Computed values

crystal, space group, theory, volume [Å³ per atom]
ScPdAg, Cmcm, r²SCAN+SOC, 17
Ba3Hf3As5P, Cm, r²SCAN+rVV10, 26
Ga6As5Sb, Cm, MACE-MPA-0 (machine-learned potential), 25
CuAlSeTe, Cc, PBEsol, 24